tetragonal TiSrO$_3$, Os replacing Ti (Os$_{\mathrm{Ti}}$), charge +2, spin 1, about C1 symmetry, nucleus: Os with 6 O at 1.87 to 1.96 Å, part of the defect and with the most spin; r²SCAN on HSE06 geometries (remark: transition-metal guests' couplings missed their lab check; some of the distortion may be the host's own; the orbital term is left out, and may be large; the isotropic part lacks core polarization; in a test radical the isotropic part was over 25% off the all-electron value); axial ¹⁸⁹Os hyperfine coupling b (A∥ = a + 2b): 33.3 MHz
C (space group Fd-3m), Os on C's site, charge -1, spin 1/2, about C3v symmetry, nucleus: Os with 12 C at 1.82 to 2.59 Å, part of the defect and with the most spin; r²SCAN on HSE06 geometries (remark: transition-metal guests' couplings missed their lab check; the orbital term is left out, and may be large; the isotropic part lacks core polarization; in a test radical the isotropic part was over 25% off the all-electron value); axial ¹⁸⁹Os hyperfine coupling b (A∥ = a + 2b): 139 MHz